* surface decomposition of SiClF₂* to SiClF* + F* on the Si termination of Mo₃Si(110): RPBE//rev-vdW-DF2 activation barrier relative to the adsorbed reactant 0.60 eV
* reaction SiN(CH3)2* → N(CH3)2* + Si* on Si/Ti-terminated C54-TiSi2(131) (axes a < b < c): RPBE//rev-vdW-DF2 activation barrier relative to the adsorbed reactant 0.28 eV
* CH₃C(C)CH* fragmentation step giving CH₃CC* + CH* on an Ru(10-11) slab: rev-vdW-DF2 (remark: this method missed its lab check) activation barrier relative to the adsorbed reactant 0.59 eV
* Rh(C₂H₅)(CO)₂* fragmentation step giving Rh(CO)₂* + C₂H₅* on a RhAl(110) slab with an Al/Rh mixed termination: RPBE//rev-vdW-DF2 activation barrier relative to the adsorbed reactant 0.65 eV
* the reaction Mo(CH3NCH2)(N(CH3)2)* → Mo(N(CH3)2)* + CH3NCH2* on Si-terminated hexagonal MoSi2(10-11): RPBE//rev-vdW-DF2 (remark: only an estimate, as no saddle converged) activation barrier relative to the adsorbed reactant 0.08 eV
* reaction Ru(CH3NC(CH3)NCH2)(Me-amd)* → Ru(Me-amd)* + CH3NC(CH3)NCH2* on Al-terminated RuAl(100), Me-amd: N,N'-dimethylacetamidinate: rev-vdW-DF2 (remark: this method missed its lab check; the barrier may be far too high, as the path may not begin at the reactant's lowest pose) activation barrier relative to the adsorbed reactant 1.44 eV
* Ir(211) surface reaction CF3COCHCOCF3(ad) → CF₃C(O)CC(CF₃)O(ad) + H(ad), hfac: hexafluoroacetylacetonate: RPBE//rev-vdW-DF2 activation barrier relative to the adsorbed reactant 0.68 eV
* dissociation of adsorbed CH₃CH₂CH₂CH₂ into adsorbed CH₃CH₂CH₂CH and H on W(110): optB88-vdW//rev-vdW-DF2 (remark: the same calculation in rev-vdW-DF2 missed its lab check) activation barrier relative to the adsorbed reactant 0.48 eV
* reaction Cu(Cp)* → Cu(cyclo[CCHCHCHCH])* + H* on Al-terminated θ-CuAl2(001): optB88-vdW//rev-vdW-DF2 (remark: the same calculation in rev-vdW-DF2 missed its lab check) activation barrier relative to the adsorbed reactant 1.41 eV
* SiCl₂I₂* ⟶ SiClI₂* + Cl* at the Si-terminated (011) facet of IrSi (lattice constants b < a < c): rev-vdW-DF2 (remark: this method missed its lab check; only an estimate, as no saddle converged) activation barrier relative to the adsorbed reactant 0.62 eV, transition-state energy referenced to the vapour-phase reactant -0.21 eV
* the reaction CH* → C* + H* on Si-terminated NbSi2(10-12): RPBE//rev-vdW-DF2 activation barrier relative to the adsorbed reactant 1.64 eV
* dissociation of adsorbed CH₃CH₂CH₂ into adsorbed CH₃CH₂CH and H on Rh(211): optB88-vdW//rev-vdW-DF2 (remark: the same calculation in rev-vdW-DF2 missed its lab check) activation barrier relative to the adsorbed reactant 0.34 eV
* decomposition SiFCH₃* → SiCH₃* + F* over MnP-structured RhSi (011), Si termination, axes b < a < c: optB88-vdW//rev-vdW-DF2 (remark: the same calculation in rev-vdW-DF2 missed its lab check) activation barrier relative to the adsorbed reactant 0.39 eV
* surface decomposition of SiH₂Cl₂* to SiH₂Cl* + Cl* on the Si termination of NiSi₂(111): r2SCAN+rVV10//rev-vdW-DF2 (remark: the same calculation in rev-vdW-DF2 missed its lab check) activation barrier relative to the adsorbed reactant 0.68 eV, transition-state energy referenced to the vapour-phase reactant 0.31 eV
* Co(CH₂CCH₂)(CO)₂* fragmentation step giving Co(CO)₂* + CH₂CCH₂* on an Co(0001) slab: rev-vdW-DF2 (remark: this method missed its lab check) activation barrier relative to the adsorbed reactant 0.38 eV
* the reaction BH* → B* + H* on Mo(110) precovered with 10.7 F per nm², 1.12 nm² cell: r2SCAN+rVV10//rev-vdW-DF2 (remark: the same calculation in rev-vdW-DF2 missed its lab check on clean surfaces' barriers; the layer rearranges into a higher form than its reference, and a lower one may exist; the layer has a lower arrangement that the search missed; the barrier may be too high, as the path starts above the reactants' lowest state) activation barrier relative to the adsorbed reactant 0.74 eV
* the reaction Ta(CH3CH(CH2)CH3)Br4* → TaBr4* + CH3CH(CH2)CH3* on Al-terminated Al3Ta(110): RPBE//rev-vdW-DF2 (remark: the barrier may be too low, as DFT didn't follow the whole path) activation barrier relative to the adsorbed reactant 0.42 eV
* CH₂NH₂* fragmentation step giving CH₂* + NH₂* on a TiN(100) slab with an N/Ti mixed termination: rev-vdW-DF2 (remark: this method missed its lab check) activation barrier relative to the adsorbed reactant 1.54 eV
* the reaction CH3CCH* → CH3CC* + H* on Si-terminated Mo5Si3(110): rev-vdW-DF2 (remark: this method missed its lab check) activation barrier relative to the adsorbed reactant 1.50 eV, transition-state energy referenced to the vapour-phase reactant -1.16 eV
* loss of one H atom from adsorbed CH₃CH₂CH₂CH to the Co/Si-terminated CoSi(100) surface, leaving CH₃CH₂CH₂C* and H*: optB88-vdW//rev-vdW-DF2 (remark: the same calculation in rev-vdW-DF2 missed its lab check) activation barrier relative to the adsorbed reactant 0.69 eV
* the reaction CH3CHCHC* → CH3CCHC* + H* on Si-terminated HfSi(210) (axes b < c < a): r2SCAN+rVV10//rev-vdW-DF2 (remark: the same calculation in rev-vdW-DF2 missed its lab check) activation barrier relative to the adsorbed reactant 1.12 eV
* surface decomposition of CH₂NH* to CH₂N* + H* on the Si termination of CoSi₂(111): rev-vdW-DF2 (remark: this method missed its lab check) activation barrier relative to the adsorbed reactant 1.36 eV, transition-state energy referenced to the vapour-phase reactant -0.26 eV
* reaction TaCp(NH)(CO)2* → TaCp(NH)(CO)* + CO* on N-terminated ε-TaN(10-11): optB88-vdW//rev-vdW-DF2 (remark: the same calculation in rev-vdW-DF2 missed its lab check) activation barrier relative to the adsorbed reactant 0.37 eV
* dissociation of adsorbed CF₂C(O)CHC(CF)O into adsorbed CC(O)CHC(CF₂)O and F on Cu(111): optB88-vdW//rev-vdW-DF2 (remark: the same calculation in rev-vdW-DF2 missed its lab check) activation barrier relative to the adsorbed reactant 0.61 eV
* reaction OH* → H* + O* on Mo/N-terminated β-Mo2N(001): rev-vdW-DF2 (remark: this method missed its lab check) activation barrier relative to the adsorbed reactant 0.78 eV
* the reaction Al(CH3CH(CH2)CH3)2(iPr-amd)* → Al(CH3CH(CH2)CH3)2* + iPr-amd* on Al/Co-terminated CoAl(110), iPr-amd: N,N'-diisopropylacetamidinate: rev-vdW-DF2 (remark: this method missed its lab check) activation barrier relative to the adsorbed reactant 0.52 eV, transition-state energy referenced to the vapour-phase reactant -0.96 eV
* the reaction Al(CH3)2(Cp)* → Al(CH3)(Cp)* + CH3* on Al/Ni-terminated NiAl(110): r2SCAN+rVV10//rev-vdW-DF2 (remark: the same calculation in rev-vdW-DF2 missed its lab check) activation barrier relative to the adsorbed reactant 0.63 eV, transition-state energy referenced to the vapour-phase reactant -1.01 eV
* surface decomposition of CHNH₂* to CNH₂* + H* on the Al termination of Al₃Ti(110): optB88-vdW//rev-vdW-DF2 (remark: the same calculation in rev-vdW-DF2 missed its lab check) activation barrier relative to the adsorbed reactant 0.63 eV
* loss of one H atom from adsorbed CHOH to the Al/Ir-terminated IrAl(110) surface, leaving COH* and H*: RPBE//rev-vdW-DF2 activation barrier relative to the adsorbed reactant 1.04 eV
* SiHN(CH₃)₂* dissociation to N(CH₃)₂* + SiH* on Si-terminated WSi₂(112) (tetragonal phase): r2SCAN+rVV10//rev-vdW-DF2 (remark: the same calculation in rev-vdW-DF2 missed its lab check; the surface itself rearranges) activation barrier relative to the adsorbed reactant 0.11 eV
* breakup of surface-bound N(CH₃)₂ into an adsorbed CH₃NCH₂ fragment and one hydrogen adatom on the scandium/silicon-terminated (010) face of ScSi (c the shortest axis, b the longest): optB88-vdW//rev-vdW-DF2 (remark: the same calculation in rev-vdW-DF2 missed its lab check) activation barrier relative to the adsorbed reactant 1.00 eV
* the reaction TaCp(CO)2* → TaCp(CO)* + CO* on Si-terminated TaSi2(10-12): r2SCAN+rVV10//rev-vdW-DF2 (remark: the same calculation in rev-vdW-DF2 missed its lab check; the surface itself rearranges; the barrier may be too low, as DFT didn't follow the whole path) activation barrier relative to the adsorbed reactant 0.64 eV